{"formula": "Co2Cs3O5", "sg": "Pm, monoclinic", "xc": "r2SCAN+U", "remark": "the magnetic order is undecided", "ferromagnetic stabilization energy relative to the lowest competing magnetic order [meV per magnetic atom]": -261}